1. bare W(110), Ru atom (bonded to 4 W of the surface) of reacted RuO4 (split into Ru (on W) and 4 × O (on W)), coverage 0.88 per nm²: r²SCAN+rVV10 (remark: other products may be lower) shortest bond length Ru-W (to the surface) 2.34 Å, longest bond length Ru-W (to the surface) 2.85 Å, height above the adsorbate-free surface's top heavy atom 1.8 Å